{"compound": "BeO with 8.33% cation-site Zn doping in the layered-hexagonal (h-BN-type) phase, layers held planar", "system": "stress-free, one quasi-random Be44Zn4O48 cell", "method": "r2SCAN+rVV10", "remark": "not checked against measurements", "lattice parameter a [Å]": 2.738, "lattice parameter c [Å]": 5.124}